- Ta2W3Pb (Cmmm, no. 65): PBEsol ΔEf 0.4 eV per atom
- Zr3Ti3Pb2 (P-6m2): HSE06 (remark: doubtful: it includes the strain energy of another functional's geometry) ΔEf -0.1 eV per atom
- C12H14N2O2Se4 (P21/c): rVV10 ΔEf -0.1 eV per atom
- FeV3P4 (Pm): r2SCAN (remark: doubtful) ΔEf -0.7 eV per atom
- BaCaTi2O6 (Amm2, no. 38): PBEsol ΔEf -3.2 eV per atom
- Si2C3 (Imm2, no. 44): r2SCAN+rVV10 ΔEf 0.5 eV per atom
- Sb2GaP3 (Immm, no. 71): HSE06 (remark: doubtful: it includes the strain energy of another functional's geometry) ΔEf 0.1 eV per atom
- ZnTiCl6 (R-3, no. 148): LDA (remark: doubtful: it includes the strain energy of another functional's geometry) ΔEf -1.5 eV per atom
- ordered Sn0.75Si0.25 (I-42d, no. 122): HSE06 ΔEf 0.3 eV per atom
- MgSc2HfO6 (P-6m2, no. 187): r2SCAN ΔEf -3.5 eV per atom
- HfNbCoSi2 (C2/m, no. 12): optB86b-vdW (remark: doubtful: it includes the strain energy of another functional's geometry) ΔEf -0.8 eV per atom
- Sc2Ti2WAl3 (I-4m2, no. 119): LDA (remark: doubtful: it includes the strain energy of another functional's geometry) ΔEf -0.3 eV per atom
- HfZr3Sb2P2 (P3m1, no. 156): r2SCAN+SOC (remark: doubtful: it includes the strain energy of another functional's geometry) ΔEf -1.2 eV per atom
- Ti3Fe4Ga (P4/mmm, no. 123): SCAN ΔEf -0.3 eV per atom
- VPt4Ge3 (I4/mmm, no. 139): PET-OMat-S (machine-learned potential) ΔEf -0.2 eV per atom
- Sc5Co4Sn (P4/mmm, no. 123): PBEsol ΔEf -0.4 eV per atom
- Zr3VTa6Si8 (P1, no. 1): MACE-MPA-0 (machine-learned potential) ΔEf -0.7 eV per atom
- MgLi2SnS4 (I-42m): PBEsol+D3(BJ) ΔEf -1.2 eV per atom
- Cu2As2O2SSe (P4mm, no. 99): r2SCAN+D3(BJ) ΔEf -0.4 eV per atom
- NaRuFeP2 (C2, no. 5): PET-OMat-S (machine-learned potential) ΔEf -0.6 eV per atom
- La3ScPt4 (P4/mmm, no. 123): mBEEF (remark: doubtful: it includes the strain energy of another functional's geometry) ΔEf -1.2 eV per atom
- C16H10CdN4O2 (P-1, no. 2): LAK (remark: doubtful: it includes the strain energy of another functional's geometry) ΔEf -0.2 eV per atom
- Mg4Pd3Cu (Cmmm): HSE06 (remark: doubtful: it includes the strain energy of another functional's geometry) ΔEf -0.7 eV per atom
- LiCa2AgCl6 (R3, no. 146): optPBE-vdW ΔEf -2.1 eV per atom
- ordered Sc3Hf0.5Zr0.5 (Pmm2, no. 25): HSE06 (remark: doubtful: it includes the strain energy of another functional's geometry) ΔEf 0.0 eV per atom
- MgLa2HfO6 (R3): SevenNet-l3i5 (machine-learned potential) ΔEf -3.4 eV per atom
- IrNi5 (C2/m): PET-OMat-S (machine-learned potential) ΔEf 0.0 eV per atom
- In4P3Bi (I-42m, no. 121): SOGGA11 ΔEf -0.1 eV per atom
- Cu3AgIn5 (I-4m2, no. 119): SCAN+rVV10 (remark: doubtful: it includes the strain energy of another functional's geometry) ΔEf 0.0 eV per atom
- PbCdSn2Se4 (Imma, no. 74): PET-MAD-S 1.6 (machine-learned potential) ΔEf -0.5 eV per atom
- Ta4InC2As (P-6m2, no. 187): PET-OMat-S (machine-learned potential) ΔEf -0.5 eV per atom
- NiAuPd3Ag (P-6m2, no. 187): PBEsol ΔEf 0.1 eV per atom